crystal; space group; case; theory; result
rhombohedral ordered PbS₀.₈Te₀.₂; R3̄m, #166; +1% isotropic strain within the (112̄0) plane; PET-OMat-S (machine-learned potential); minimum optical phonon frequency ω_min at the Γ point (imaginary modes negative) -32.82 1/cm
monoclinic Al₅Ir₃; P2/m, #10; -; HSE06; bulk modulus 139 GPa